Simulation summary

Mg3Sc2SiO8 (Cm) by r2SCAN -> directional harmonic mean hole mass ⟨1/mh*⟩⁻¹ 2.176 mₑ
AlGaIn₃Sb₅ (Imm2, #44) by r2SCAN -> directional harmonic mean hole mass ⟨1/mh*⟩⁻¹ 0.062 mₑ
Sc₂AsPO₈ (Amm2, #38) by PBEsol (remark: doubtful) -> directional harmonic mean hole mass ⟨1/mh*⟩⁻¹ 3.446 mₑ
BaCa4Te5 (C2/m) by PBEsol -> directional harmonic mean hole mass ⟨1/mh*⟩⁻¹ 0.318 mₑ
LuH₂Br (R3̄m, #166) by rVV10 -> directional harmonic mean hole mass ⟨1/mh*⟩⁻¹ 0.259 mₑ, Hill-averaged shear modulus GH 24.29 GPa, E_Hill 61.37 GPa, elastic stiffness c11 134.0 GPa, elastic stiffness c12 37.68 GPa
Tl₂Na₃Br₅ (C2/m, #12) by mBEEF -> directional harmonic mean hole mass ⟨1/mh*⟩⁻¹ 1.108 mₑ
Na₄Se₃S (P3m1, #156) by mTASK -> directional harmonic mean hole mass ⟨1/mh*⟩⁻¹ 1.075 mₑ
Sn2S3Se (P-1) by r²SCAN+rVV10 (remark: doubtful: differences from other cells or methods may come from unequal k-meshes, smearings or other settings) -> directional harmonic mean hole mass ⟨1/mh*⟩⁻¹ 0.669 mₑ
SnZrS₄ (Imma, #74) by PBEsol -> directional harmonic mean hole mass ⟨1/mh*⟩⁻¹ 0.633 mₑ
Ba₃Na₃AsSb₂ (P6̄2m, #189) by WC -> directional harmonic mean hole mass ⟨1/mh*⟩⁻¹ 0.234 mₑ
ZnHgMgCdS₄ (C2, #5) by r2SCAN -> directional harmonic mean hole mass ⟨1/mh*⟩⁻¹ 0.413 mₑ, mixing energy relative to CdHg₂ZnS₄ and CdMg₂ZnS₄ in the C2 structure 3.698 meV per atom
H₂InCl₅ (P1, #1) by LDA -> directional harmonic mean hole mass ⟨1/mh*⟩⁻¹ 1.738 mₑ
PbGe₂Br₆ (C2/m, #12), 2D slab, 3-layer by rVV10 (remark: doubtful) -> directional harmonic mean hole mass ⟨1/mh*⟩⁻¹ 1.192 mₑ
Sc₄P₂SbAsO₁₆ (Immm, #71) by r2SCAN -> directional harmonic mean hole mass ⟨1/mh*⟩⁻¹ 1.969 mₑ, mixing energy relative to Sc₂PSbO₈ and Sc₂PAsO₈ in the Cmmm structure 3.743 meV per atom
BiCdKCl₆ (P312, #149) by vdW-DF3-opt1 (remark: doubtful) -> directional harmonic mean hole mass ⟨1/mh*⟩⁻¹ 5.728 mₑ
Ca2GeS4 (Fddd) by PBEsol -> directional harmonic mean hole mass ⟨1/mh*⟩⁻¹ 0.842 mₑ, Hill-averaged shear modulus GH 19.05 GPa, E_Hill 50.64 GPa, VRH Poisson's ratio 0.329, longitudinal acoustic velocity (polycrystalline average) 5.221 km/s